Compound  Space group  Case  Functional  Result  experimental value
GePtSiY  Amm2, orthorhombic  -  r²SCAN  density ρ 8.490 g/cm^3; ⟨d_NN⟩ 2.582 Å; cell parameter a 8.437 Å; lattice parameter b 4.104 Å; c-axis length 17.38 Å  -
NbSSe  P3m1, trigonal  -  r²SCAN+D3(BJ)  density ρ 5.504 g/cm^3; ⟨d_NN⟩ 2.524 Å; cell parameter a 3.419 Å; c-axis length 24.31 Å  -
Mn  Fm-3m  at 10 GPa  GGA-PBEsol  density ρ 9.086 g/cm^3; ⟨d_NN⟩ 2.422 Å; shortest interatomic distance involving Mn 2.422 Å  Mn (cubic (complex), I-43m) at ambient pressure: density = 7.44 g/cm³ (295 K)
Ge6H12N3OP  R3m, rhombohedral  -  HSE06+D3  density ρ 2.777 g/cm^3; ⟨d_NN⟩ 1.564 Å; cell parameter a 11.39 Å; c-axis length 8.568 Å; mean Ge-site bond distance (CN = 2) 1.525 Å  -
Ta-Co compound TaCo3  P63/mmc, hexagonal  -  r²SCAN  density ρ 12.74 g/cm^3; ⟨d_NN⟩ 2.456 Å; cell parameter a 5.115 Å; c-axis length 4.114 Å; mean Ta-site bond distance (CN = 12) 2.569 Å  TaCo3 (α, Cu3Au type, Pm-3m): density = 12.25 g/cm³ (X-ray density, metastable phase, X-ray diffraction)
HgSeSnTe  P3m1, trigonal  -  r²SCAN+rVV10  density ρ 6.720 g/cm^3; ⟨d_NN⟩ 2.781 Å; cell parameter a 4.290 Å; c-axis length 16.30 Å; average distance from the Hg site to the atoms in its nearest-neighbour shell 2.704 Å  -
AsCs5LiSb  R3m, rhombohedral  -  HSE  density ρ 4.069 g/cm^3; ⟨d_NN⟩ 3.340 Å; cell parameter a 6.400 Å; c-axis length 29.96 Å; average distance from the Cs site to the atoms in its nearest-neighbour shell 4.100 Å  -
Zr3TaSi2  P-3m1  -  r²SCAN  density ρ 7.723 g/cm^3; ⟨d_NN⟩ 2.768 Å; cell parameter a 4.731 Å; c-axis length 5.665 Å; mean Si-site bond distance (CN = 11) 2.940 Å  -
W-Mo-Ru-Co compound WMoRuCo3  R3m, rhombohedral  -  r²SCAN  density ρ 11.96 g/cm^3; ⟨d_NN⟩ 2.497 Å; cell parameter a 4.698 Å; c-axis length 12.15 Å; mean W-site bond distance (CN = 16) 2.839 Å  -
tungsten indium carbide W2In2C  P63/mmc, hexagonal  -  GGA-PBEsol  density ρ 12.38 g/cm^3; ⟨d_NN⟩ 2.392 Å; cell parameter a 3.131 Å; c-axis length 19.26 Å; mean W-site bond distance (CN = 3) 2.127 Å  -
hafnium tungsten tantalum carbide HfW2TaC4  C2/m, monoclinic  -  r²SCAN  density ρ 14.61 g/cm^3; ⟨d_NN⟩ 2.201 Å; cell parameter a 10.41 Å; lattice parameter b 3.144 Å; c-axis length 5.468 Å; conventional-cell β 100.0 deg  -
yttrium uranium oxide Y6UO12  R-3, rhombohedral  -  GGA-PBEsol  density ρ 6.093 g/cm^3; ⟨d_NN⟩ 2.158 Å; cell parameter a 9.880 Å; c-axis length 9.319 Å; mean Y-site bond distance (CN = 7) 2.342 Å  -
Ni2CoSi  F-43m  -  r²SCAN  density ρ 8.187 g/cm^3; ⟨d_NN⟩ 2.379 Å; cell parameter a 5.494 Å; mean Ni-site bond distance (CN = 8) 2.379 Å  -
Y-Co-Zn compound YCoZn4  F-43m, cubic  -  r²SCAN  density ρ 7.452 g/cm^3; ⟨d_NN⟩ 2.653 Å; cell parameter a 7.146 Å; mean Co-site bond distance (CN = 16) 2.993 Å  -
TiZnCd2  P4/mmm  -  GGA-PBEsol  density ρ 8.022 g/cm^3; ⟨d_NN⟩ 2.881 Å; cell parameter a 4.074 Å; c-axis length 4.216 Å; mean Cd-site bond distance (CN = 12) 2.915 Å  -
Co-Ag-Cu-In compound Co2AgCu2In  P-6m2, hexagonal  -  r²SCAN  density ρ 9.207 g/cm^3; ⟨d_NN⟩ 2.516 Å; cell parameter a 4.345 Å; c-axis length 5.159 Å; mean Co-site bond distance (CN = 14) 2.786 Å  -